Calculated properties

monoclinic Ti5VN6 [C2/m] by DFT-r2SCAN => magnetic moment per atom 0.00 μB per atom